| Compound | Symmetry | Case | Functional | Remark | Result |
|---|---|---|---|---|---|
| product complex of the gas-phase abstraction Ru(cod)(CO)3 + O → Ru(cyclo[CH2CH2CHCHCH2CHCHCH])(CO)3 + OH | - | triplet; cod: 1,5-cyclooctadiene | ωB97X-D3(BJ) | - | d(C–H) for the bond broken by the reaction 3.67 Å; MBO(C–H) for the bond broken during the reaction 0.00; O-H internuclear distance for the bond formed in going from reactants to products 0.96 Å; Mayer bond index of the O-H bond that the reaction creates 0.97 |
| SiH3Cl* → SiH2Cl* + H* on CoSi(100) (Co/Si-terminated) with 3.2 nm⁻² of preadsorbed N,N'-dimethylacetamidinate | - | 1.56 nm² cell, Me-amd: N,N'-dimethylacetamidinate | harmonic transition-state theory on r2SCAN+rVV10//rev-vdW-DF2 | the same calculation in rev-vdW-DF2 missed its lab check on clean surfaces' barriers; the layer has a lower arrangement that the search missed; the surface itself rearranges; the layer rearranges into a higher form than its reference, and a lower one may exist; the slab's lower magnetic state isn't used | log10 of the reactive uptake coefficient at 300 °C, excluding site blocking by the layer 0.0 |
| bare β-Si3N4(10-10) | - | Al atom (in CH3Al; bonded to C, and to 3 N of the surface) of reacted AlMe3 (split into CH3Al (on N) and 2 × CH3 (on Si)), coverage 0.76 per nm² | r2SCAN+rVV10 | other products may be lower | Al-C bond distance 1.93 Å; distance from Al to the nearest surface N atom 1.84 Å; maximum bond length r_max(Al–N_surf) 2.20 Å; height above the topmost non-hydrogen atom of the adsorbate-free surface 1.1 Å |
| Ta4N5 | I4/m, no. 87 | Ga interstitial defect (Ga(i)) | r²SCAN | not checked against measurements | heat of solution of Ga from bulk gallium 3.12 eV |
| anatase (TiO2) | - | Mn substituting for Ti (Mn(Ti)), charge -2, spin 5/2, about D2d symmetry, nucleus: O with 2 Ti at 1.86 to 1.87 Å and 1 Mn at 2.19 Å, 2.19 Å from the atom with the most spin, mean of 2 alike | PBEsol on HSE06 geometries | the sign means little, as η is near 1 | quadrupolar coupling constant χ of oxygen-17 0.94 MHz |
| pristine Ru(0001) slab | - | band of the symmetric Si-C stretch of CH3 bonded to Ru and Si (one mode per cell) at the reacting site after the step SiHMe3 → SiMe3* + H*, 1.0 nm² per periodic cell | PBEsol | such values missed their lab check in r2SCAN+rVV10; the product may have lower forms | harmonic frequency ω 559 cm-1 |
| B_Si at the coincidence-site-lattice interface between Si-terminated CoSi2(111) and N-terminated wurtzite AlN(000-1) | - | solute replacing Si, d = 0.8 Å from the interface plane, solute density 1/1.10 nm⁻², coincidence cell 9:13, twist 13.9°, ε(AlN) = 0.7%, 0.7% | r²SCAN | not checked against measurements; an idealized interface, with no sites tried inside the AlN | E_seg relative to a substitutional site in bulk CoSi2 (negative if bound) -1.06 eV |
| wurtzite AlN | P63mc | Be on Al's site next to a vacancy of N, charge -1, spin 1/2, about Cs symmetry, nucleus: N with 4 Al at 1.88 to 1.91 Å, 1.91 Å from the atom with the most spin, mean of 2 alike | HSE06 | - | isotropic ¹⁴N hfcc 15.2 MHz; ¹⁴N anisotropic hyperfine constant b (A∥ = a + 2b) 1.21 MHz; C_Q(¹⁴N) 0.12 MHz; nuclear quadrupole coupling asymmetry η 0.47; net spin within the atom's Voronoi cell 0.028 electrons; s-orbital spin population in the atom's PAW sphere 0.005 electrons |
| N_O defect near the interface between amorphous HfO2 and the amorphous InGaZn4O7 beneath it | - | distance to interface 2 = 0.7 Å, in a-HfO2, Hf coordination number 3 | HISS | one site in one model; a metastable level in HSE06; the same calculation in HSE06 missed its lab check | 0/-1 trap level above the valence band edge of amorphous InGaZn4O7 2.78 eV |
| clean Si(001)-2×1, with its top layer of Ge | - | neutral Te atom on Si's site, 2.36 nm² cell | r2SCAN+rVV10 | this method missed its lab check; includes a rearrangement of the surface; may include the trapping of the dopant's carrier | segregation energy from layer 9 to layer 3 (beneath a dimer row), negative if favorable -0.99 eV; E_seg, 9th → 4th layer, under a dimer row (negative if favorable) -1.16 eV |
| C | Fd-3m | Ni on C's site, charge 0, spin 1, about C3v symmetry, nucleus: C with 4 C at 1.54 to 1.56 Å, 2.94 Å from the atom with the most spin, mean of 3 alike | PBEsol on HSE06 geometries | - | isotropic HFCC for ¹³C 3.74 MHz; anisotropic ¹³C HFC A_aniso (A∥ = A_iso + 2A_aniso) -0.47 MHz; net spin within the atom's Voronoi cell 0.011 electrons |
| gaseous RhCl4F2 | - | - | ωB97X-D3(BJ) | a species has a lower, rearranged form | permanent electric dipole moment (μ) 0.00 D |
| the reaction AlClI* → AlCl* + I* on Al/Cu-terminated θ-CuAl2(101) | - | - | optB88-vdW//rev-vdW-DF2 | the same calculation in rev-vdW-DF2 missed its lab check | energy barrier for the surface reaction from the adsorbed initial state 0.29 eV |
| Ge(001)-(2×1) with all other surface sites capped by H | - | reaction SiH2Cl2(g) → SiH2Cl* + Cl* (dissociative adsorption; SiH2Cl goes to the P atom and Cl to the Ge atom) at the two atoms of one dimer (bare Ge and bare P), in-plane supercell area 2.56 nm² | r2SCAN+rVV10 | not checked against measurements | precursor-state adsorption energy before reaction (negative = bound) -0.39 eV; overall reaction energy, from the separated reactants to the product -0.33 eV |
| gaseous TiCl3(dmae) | - | name: trichloro(2-dimethylaminoethoxo)titanium | G0W0@ωB97X-D3(BJ)//ωB97X-D3(BJ) | not checked against measurements | binding energy of occupied level 25, counted from the highest, with levels of like energy grouped 29.6 eV; binding energy of occupied level 26, counted from the highest, with levels of like energy grouped 31.0 eV |
| α-cristobalite SiO2(101) with 4.9 single silanols per nm² | - | band of the bend of OH bonded to Hf and Si (one mode per cell) at the reacting site before the step O-HfCl3* + MeOH → O-HfCl2(OMe)* + HCl (earlier: HfCl4 binds at O-H and loses Cl as HCl), 1.6 nm² cell | PBEsol | not checked against measurements; rough, from few k-points | absolute IR intensity A per cell (E ∥ surface, both directions summed) 96 km/mol |